DFT results

Crystal  Method  Remark  Shortest interatomic distance to C at the top of the lowest hopping barrier [Å]  Saddle-point height over the outermost atom of the clean surface, lowest-energy hopping path [Å]  Bader charge at the saddle point of the lowest-barrier hop [e]  Absolute value of the Hirshfeld-projected spin moment on the adatom, easiest-hop TS [μ_B]
individual W adatom on Pt(111) in the presence of 0.25 ML of coadsorbed C  r2SCAN+rVV10  the added element's arrangement is assumed  1.97  1.08  1.14  1.73